Simulation summary

[r²SCAN] CeZnGe (No. 194): L* (CIELAB colour) = 75, CIELAB a* (+ red, − green) = 2, b* = 1, CIELAB chroma = 3
[r2SCAN+rVV10] Y5InTe4 (No. 87): cell volume per atom = 29.2 A^3/atom
[r²SCAN] ZnGa4Al (No. 15): interband ε_2 at 3 eV = 8.3, interband ε_2 at 5 eV = 1.7
[r2SCAN+rVV10] FrAgThS3 (No. 63): a-axis electron effective mass = 0.70 m_0, b-axis electron effective mass = 2.2 m_0, electron effective mass along c = 2.9 m_0
[r²SCAN] FeCo3 (No. 12): magnetic moment = 2.15 μ_B/atom
[r²SCAN] Sc4SnCBi (No. 63): cell volume per atom = 21.5 A^3/atom
[r²SCAN] BaCaAs2O7 (No. 2): bulk modulus K = 60 GPa
[r2SCAN+U] Ba3Fe2PdO9 (No. 164): modulus of elasticity in shear = 83.0 GPa, Young's modulus = 208 GPa, Poisson's coefficient ν = 0.25, density ρ = 6.73 g/cm³, incompressibility K = 140 GPa, universal elastic anisotropy index = 0.26
[r²SCAN] Zr2ZnAl3 (No. 194): nearest-neighbour spacing d(Al–Al) = 2.59 Å, nearest-neighbour Zn–Al distance = 2.65 Å, nearest-neighbour Zr–Al distance = 3.07 Å
[r²SCAN] Sc3Hf4N8 (No. 12): R(450 nm) = 28 %, R(550 nm) = 23 %, R(633 nm) = 18 %, R(650 nm) = 16 %
[r²SCAN] LiCuSnO4 (No. 12): cell volume per atom = 11.3 A^3/atom
[r2SCAN+rVV10] manganese antimony telluride (No. 12): m_e* = 0.50 m_0
[r2SCAN+U] PdCrSbO6 (No. 102): m_e* = 1.10 m_0
[r2SCAN+rVV10] Cs4NiAs2 (No. 166): magnetic moment = 0.00 μ_B/atom
[r2SCAN shifted to the HSE06 gap] RaZnAsF (No. 129): theoretical blueshift of the absorption onset from the bandgap = 1.52 eV, absorption threshold for vertical transitions at α = 10 μm⁻¹ = 2.89 eV, 589 nm absorption coefficient due to k-conserving transitions = 0.59 per μm, ideal solar cell efficiency for a 0.5 μm thick absorber with direct absorption only = 6.4 %
[r²SCAN] LaPdPtIn2 (No. 129): La 5d partial density of states at the Fermi level per eV per La atom = 0.94, La 4f partial density of states at the Fermi level per eV per La atom = 0.11, Pd 4d partial density of states at the Fermi level per eV per Pd atom = 0.26, Pt 5d partial density of states at the Fermi level per eV per Pt atom = 0.25, In 5s partial density of states at the Fermi level per eV per In atom = 0.067, In 5p partial density of states at the Fermi level per eV per In atom = 0.63